crystal  space group  functional  ratio of absorption cross-section to particle volume for a small sphere suspended in water at wavelengths of 400 to 700 nm [μm²/μm³]  ratio of absorption cross-section to particle volume for a small sphere suspended in water at wavelengths of 700 to 1350 nm [μm²/μm³]
hexagonal TiPt3  P63/mmc  DFT (r2SCAN)  7.0  2.3